Calculated properties

At the binary-encounter-Bethe (BEB) theory on Hartree-Fock orbitals with an ωB97M-V threshold level, gaseous TaH (name: tantalum monohydride) (remark: not checked against measurements; its ionization threshold is unsure; Hartree-Fock's electronic state may differ from DFT's; a ground state's spin is unsure) shows a σ_max (total electron-impact ionization) of 6.77 Å² and an E(σ_max) for electron-impact ionization of 48 eV.
At the RPBE//rev-vdW-DF2 level, the elementary step SiHBr* + * → SiH* + Br* on C54-TiSi2(111) with Si termination (remark: not checked against measurements) shows a reaction energy with each species adsorbed separately of 0.22 eV.